Calculated properties

A Ga atom (bonded to 4 O; 3.09 Å from the defect) at interstitial H (charge -1; as a hydroxyl; nearest metals Ga at 2.4 Å, Zn at 2.6 Å, In at 3.0 Å, Ga at 3.1 Å and Ga at 3.5 Å) in amorphous indium gallium zinc oxide with an atomic ratio of In:Ga:Zn = 1:2:1 was studied in HSE06 on r²SCAN geometries (remark: such values missed their lab check; a learned potential made the glass; it may ionize in a larger cell; metals trap two of the electrons, and in HSE06 such forms are almost never as stable as charge +1; the sign means little, as η is near 1), where its gallium-71 quadrupolar coupling C_Q equals 17.1 MHz.
Within r²SCAN, a Ga atom (neighbours O at 1.80, 1.87 and 1.88 Å; H at 1.61 Å; nearest metal Zn at 2.88 Å; 1.61 Å from the defect) at interstitial H (charge -1; as H on metal; nearest metals Ga at 1.6 Å, In at 2.1 Å, In at 2.9 Å, Zn at 3.4 Å and Ga at 3.7 Å) in amorphous In-Ga-Zn oxide (In:Ga:Zn = 2:1:3) (remark: such values missed their lab check; a learned potential made the glass; usually not the lowest form at this charge; includes a lasting rearrangement of the glass) is found to have a gallium-71 quadrupolar coupling C_Q of -9.8 MHz and a quadrupolar asymmetry of 0.66.
A Ga atom (bonded to 4 O; 2.47 Å from the defect) at interstitial H (charge -1; as a hydroxyl; nearest metals Ga at 2.4 Å, Ga at 2.4 Å, Ga at 2.5 Å, Ga at 2.7 Å and In at 2.9 Å) in amorphous In-Ga mixed oxide with a molar In-to-Ga ratio of 1:2 was studied in LAK on r²SCAN geometries (remark: such values missed their lab check; a learned potential made the glass; metals trap two of the electrons, and in HSE06 such forms are almost never as stable as charge +1; includes a lasting rearrangement of the glass), where its gallium-71 quadrupolar coupling C_Q equals -11.3 MHz.
A Ga atom (bonded to 4 O; 3.00 Å from the defect) at interstitial H (charge -1; as H on metal; nearest metals Zn at 1.7 Å, Zn at 1.7 Å, Ga at 2.6 Å, Ga at 3.0 Å and Zn at 3.4 Å) in amorphous Ga-Zn oxide (Ga:Zn = 1:1) was studied in HSE06 on r²SCAN geometries (remark: such values missed their lab check; a learned potential made the glass; the structure isn't a minimum in HSE06; usually not the lowest form at this charge), where its gallium-71 quadrupolar coupling C_Q equals -24.9 MHz.